Q: What does PET-MAD (a learned potential) give for a Σ13(510) Cu grain boundary with O at interstitial site 2 and substitutional S at the tight site?
A: The segregation energy per defect is -0.978 eV, the boundary energy is -0.0325 J/m² and the excess volume is 0.885 Å.

Q: What does PET-MAD (a learned potential) give for a Σ = 5 (210) CSL boundary in Co containing one tight-site vacancy per 2-fold cell?
A: The segregation energy per defect is -1.35 eV, the boundary energy is 1.82 J/m² and the excess volume is 0.295 Å.

Task: estimate the PET-MAD (a learned potential) result for a Σ5(210) grain boundary in rhodium with silicon atoms occupying interstices 1 and 2.
Answer: segregation energy per defect -0.915 eV, boundary energy -0.442 J/m² and excess volume 1.61 Å

Task: estimate the DFT (r2SCAN) result for the second structure of the Σ = 19 (116) iridium grain boundary with its tightly packed atomic site left vacant.
Answer: segregation energy per defect -1.15 eV, boundary energy 1.99 J/m², excess volume 0.358 Å and specific resistance 0.4728 fΩ m²

Q: What does PET-MAD (a learned potential) give for a Σ3(111) grain boundary in Cu with C in hole 1 and its roomy atom taken out and S for its tight atom, in a 4-fold cell?
A: The segregation energy per defect is -0.0822 eV, the boundary energy is 0.707 J/m² and the excess volume is 1.30 Å.

Q: What does DFT (r2SCAN) give for the sulfur-decorated Σ5(210) grain boundary of copper (solute in interstice 1, 2-fold supercell)?
A: The segregation energy per defect is -1.01 eV, the boundary energy is 0.443 J/m², the excess volume is 0.810 Å and the specific resistance is 0.649 fΩ m².

Task: estimate the PET-MAD (a learned potential) result for a Σ27(115) grain boundary in Cu with O in hole 1 and O in hole 2.
Answer: segregation energy per defect -0.838 eV, boundary energy -0.842 J/m² and excess volume 1.39 Å

Q: What does LDA (Quantum ESPRESSO, on a learned potential's structure) give for a (101̄2) grain boundary in ruthenium with oxygen occupying interstitial position 1?
A: The segregation energy per defect is -2.01 eV and the boundary energy is -0.817 J/m².